Simulation summary

r2SCAN+rVV10 run on perovskite CaTiO3 with 4 La for Ca and 4 Ga for Ti in 8 formula units, one quasi-random cell, stress-free, space group P1, pseudocubic axes a ≤ b ≤ c (remark: not checked against measurements; the perovskite cell's tilts and polarity may come from its cation order) finished: mean interoctahedral B–X–B bond angle = 157.3 °, maximum lattice angle deviation from 90° = 0.4 °
PBEsol run on fluorine-containing Σ = 5 (001) twist boundary in face-centred cubic Rh, 1.38 at/nm² of solute (remark: the same calculation in r2SCAN missed its lab check) finished: E_seg at the most stable site (reference: most stable site in bulk Rh, negative = bound) = -1.35 eV
RPBE//rev-vdW-DF2 run on dissociation of adsorbed COOH into adsorbed CO and OH on the Si-terminated NbSi₂(101̄2) surface (remark: not checked against measurements) finished: ΔrE for separately adsorbed species = -1.22 eV
LAK ΔSCF on r2SCAN geometries run on amorphous In-Zn-O with In:Zn = 1:5, metal atom (of those within 4 Å) whose 1s level changes most at an O vacancy (charge +2) (remark: not checked against measurements; a learned potential made the glass; without the cell's charged background, about 0.2 eV higher per unit of positive charge; some sites include a lasting rearrangement of the glass) finished: Zn 2p XPS binding-energy shift from the element's average in the defect-free film (mean over 7 Zn-occupied sites) = 0.53 eV, lower end of the range of Zn 2p binding-energy shifts ΔEb at 7 Zn sites (zero at the Zn mean of the film without defects) = -0.08 eV, Zn 2p core-level binding energy shift relative to the Zn average in the defect-free film (maximum over 7 sites where the atom is Zn) = 0.89 eV
r2SCAN run on In-Ga-Zn oxide (amorphous, 2:1:1 metal atomic ratio), O atom (bonded to 2 In and 1 Ga; 3.22 Å from the defect) at an O vacancy (charge +2; the missing O was bonded to 1 In and 2 Ga; nearest metals In at 2.0 Å, Ga at 2.6 Å, Ga at 2.7 Å, Zn at 3.1 Å and Zn at 3.3 Å) (remark: such values missed their lab check; a learned potential made the glass) finished: C_Q (e²qQ/h) of ¹⁷O = 6.07 MHz, asymmetry ηQ of the quadrupole coupling tensor = 0.12
ωB97M-V//ωB97X-D3(BJ) run on reactant complex of the gas-phase reaction Si(CH3)3(N(CH3)2) + Si(OH)3(Si(OH)3) → Si(CH3)3(Si(OH)3) + Si(OH)3(N(CH3)2), singlet; second reactant: a molecular model of an oxygen vacancy, which is an Si-Si bond; surface modeled: silica (remark: not checked against measurements) finished: enthalpy relative to the separated reactants at 298 K = -46.2 kJ/mol
r2SCAN+rVV10 run on a free-standing (201) film of 5 cation layers cut from antipolar orthorhombic (Pbca) Hf0.5Zr0.5O2, indexed on a 10.0 × 5.2 × 5.1 Å cell, Hf and Zr in alternate planes, bare (remark: not checked against measurements; it may have no barrier to the lower form; only metastable) finished: ECoN in cation layer 1 (numbered from the side with the higher vacuum level) = 5.3, ECoN in cation layer 2 (numbered from the side with the higher vacuum level) = 6.4, ECoN in cation layer 3 (numbered from the side with the higher vacuum level) = 6.8, ECoN in cation layer 4 (numbered from the side with the higher vacuum level) = 6.5, ECoN in cation layer 5 (numbered from the side with the higher vacuum level) = 4.9
scalar-relativistic r2SCAN run on single gas-phase pair of neutral Zn and Kr atoms, b = 0 trajectory on the lowest electronic state found, as a function of relative translational energy (remark: not checked against measurements) finished: closest-approach distance at 1000 eV = 0.596 Å, closest-approach distance at 3000 eV = 0.4139 Å
r2SCAN run on V_N near the Si₃N₄/Si(001) interface, 4.3 Å from interface 2 on the amorphous Si₃N₄ side, bonded to 3 Si atoms, EF at the valence-band top of Si, relative to molecular N₂ (remark: one site in one model; not checked against measurements) finished: defect formation energy E_f for q = +1 = 4.80 eV, defect formation energy E_f for q = 0 = 5.08 eV, defect formation energy E_f for q = -1 = 6.27 eV
ωB97M-V/C-PCM//B3LYP-D4 run on aqueous cleavage of the Si-O bond of Si(CH3)2-O in the ring Si(CH3)2O(SiH2O)2 (a cluster model of a low-k organosilicate) by acid hydrolysis with H3O⁺, explicit solvation by 3 extra waters, 1 molar etchant, direct channel, not via an adduct (remark: this method missed its lab check; the change with temperature is unreliable; probably too high, as the hydronium must stay beside the bond) finished: log₁₀(k_TST/s⁻¹) per bond (80 °C, [etchant] = 1 M) = -3.7, log₁₀(k_TST/s⁻¹) per bond (160 °C, [etchant] = 1 M) = -2.4
transition-state theory on ωB97M-V//r2SCAN+rVV10 run on amorphous SiO₂ film surface with an areal OH density of 4.1/nm², reaction O-H* + Ru(EtCp)2 → O-Ru(EtCp)* + EtCpH (Ru(EtCp)2 = bis(ethylcyclopentadienyl)ruthenium) at a full inhibitor layer of tris(dimethylamino)(methyl)silane (bound by SiMe(NMe2)3 + H* → SiC5H15N2* + C2H7N; 1.4 per nm²), less one molecule per cell,, lateral cell area 1.45 nm², under 10 Pa of gas (remark: not checked against measurements; one patch of a glass that a learned potential made; the slab has a lower form; with estimated vibrations) finished: Arrhenius activation energy of the reaction from the adsorbed state at 250 °C = 2.21 eV, log10 of the rate constant from the adsorbed state in s⁻¹ at 250 °C = -8.6, log10 of the backward rate constant (s⁻¹) at 250 °C = 1.1, Arrhenius activation energy for desorption of the gaseous product at 250 °C = 1.78 eV, log10[k_des(product) (s⁻¹)] at 250 °C = -1.1, log10 of the one-way (forward) rate per site in s⁻¹ at 250 °C, with no reverse reaction = -11.8
r2SCAN ΔSCF on r2SCAN+rVV10 geometries run on gaseous 1-ethylcyclopentadiene (EtCpH), C atom (bonded to 3 C), free molecule finished: C 1s core ionization energy (vacuum-level reference, calibrated using one measured peak) = 289.91 eV, C 1s core-level shift with respect to C bound to 4 H atoms in gaseous CH₄ = -0.93 eV, initial-state contribution to the carbon 1s chemical shift from carbon with 4 bonded hydrogen neighbours in CH₄ vapour = 0.61 eV, electronic relaxation part of the carbon 1s XPS shift, referenced to C attached to 4 H in CH₄ vapour = -1.54 eV